{"formula": "C12H12CdCl2N2O2", "sg": "P-1", "case": "Cd vacancy", "xc": "r²SCAN+rVV10 with HSE06 band edges", "remark": "further charges may be stable", "unpaired-spin count for q = +2": 0.00, "unpaired-spin count for q = +1": 1, "unpaired-spin count for q = 0": 0.00, "unpaired-spin count for q = -2": 0.00}
{"formula": "Sc2(CN2)3", "sg": "R-3c", "case": "scandium vacancy", "xc": "r²SCAN with HSE06 band edges", "unpaired-spin count for q = -1": 0.00, "unpaired-spin count for q = -2": 1, "unpaired-spin count for q = -3": 0.00}
{"formula": "Cs5BiMo4O16", "sg": "C2/c", "case": "bismuth antisite on the molybdenum site, site 8f at 0.21 0.31 0.64", "xc": "r²SCAN with HSE06 band edges", "unpaired-spin count for q = +3": 2, "unpaired-spin count for q = +2": 1, "unpaired-spin count for q = +1": 0.00, "unpaired-spin count for q = 0": 1, "unpaired-spin count for q = -1": 0.00}
{"formula": "ZrNBr", "sg": "R-3m", "case": "Zr vacancy", "xc": "r²SCAN+rVV10 with HSE06 band edges", "unpaired-spin count for q = +2": 0.00, "unpaired-spin count for q = -2": 0.00, "unpaired-spin count for q = -3": 1, "unpaired-spin count for q = -4": 0.00}